Hf2MoNi2VZr2 [I4mm] / BEEF-vdW (remark: doubtful) / formation energy referenced to the P4mm phases of HfZrMoNi and HfZrVNi: 0.942 meV atom⁻¹